Computed values

Compound & System & Method & Remark & Cobalt-carbon distance in the activated complex (bond being broken) [Å] & Magnitude of the imaginary vibrational wavenumber at the saddle point, slab kept rigid [cm-1] & Total net Bader charge of the adsorbed species in the TS geometry [e] & ZPVE correction to the forward barrier height [eV] \\
\hline
reaction CoCp(CO)2* → Co(CO)2* + (Cp)* on Si-terminated CoSi2(111) precovered with 6.1 Co per nm² & lateral cell area: 1.49 nm² & rev-vdW-DF2 & DFT didn't follow the whole path & 2.79 & 88 & -0.70 & -0.06 \\